| compound | space group | case | theory | remark | volume [Å³ per atom] |
|---|---|---|---|---|---|
| KLaSe2 | R-3m | - | PET-OMat-S (machine-learned potential) | - | 32.9 |
| tetragonal NbCo2Al3 | P4/mmm | - | AM05 | - | 12.9 |
| tetragonal TiPt6Pd | P4/mmm | +1% (001) biaxial strain | MACE-MPA-0 (machine-learned potential) | - | 15.6 |
| orthorhombic GePb3C3Sn | Amm2 | - | DFT (r2SCAN) | - | 21.0 |
| trigonal KAsS2 | P-3m1 | - | SCAN | - | 22.9 |
| chalcopyrite CuBSe2 | - | -3% (100) biaxial strain | DFT (LDA) | - | 15.7 |
| HfZrSe2Te2 | P-3m1 | +0.5% biaxial strain in the (0001) plane | rVV10 | - | 28.7 |
| tetragonal TiNbRu4Al2 | P4/mmm | - | DFT (r2SCAN) | - | 14.2 |
| cubic ScHf3N4 | Pm-3m | - | MACE-MPA-0 (machine-learned potential) | - | 11.6 |
| rhombohedral Ba2Mg3Si | R-3m | - | HSEsol | - | 28.6 |
| rhombohedral InSbGeSe4 | R3m | - | rVV10 | - | 26.3 |
| trigonal RbNiBiF6 | P3 | - | hybrid DFT (HSE06) | - | 18.6 |
| rhombohedral ordered BaTe0.25Se0.75 | R-3m | - | r2SCAN+D3(BJ)-ATM+SOC | - | 37.9 |
| trigonal Rb2NaTa3O9 | P-3m1 | - | DFT (LDA) | - | 12.6 |
| Ti3AuZn2 | P4mm | - | PET-OMat-S (machine-learned potential) | - | 16.3 |
| Zr2VC3 | I4/mmm | - | DFT (r2SCAN) | - | 11.8 |
| tetragonal CaZrIr2 | P4/mmm | -4.5% (001) biaxial strain | SOGGA | - | 17.4 |
| triclinic MgIn2SeSTe2 | P1 | - | MACE-MPA-0 (machine-learned potential) | - | 32.7 |
| MnMo2Al3 | Cmmm | - | DFT-PBEsol | not the ground state | 14.2 |
| L12 NbRu3 | - | under uniaxial strain of +1% in the [001] direction | PET-OMAD-S (machine-learned potential) | - | 14.3 |
| monoclinic Mg2Nb2S7 | C2/m | - | hybrid DFT (HSE06) | - | 24.8 |
| AuPS2 | Cm | +1.6% uniaxial strain along [001] | DFT (LDA) | - | 19.9 |
| cubic GaSbO4 (gallium antimonate) | F-43m | - | hybrid DFT (HSE06) | - | 24.8 |
| tetragonal W4CuGa | I422 | - | DFT (r2SCAN) | - | 14.8 |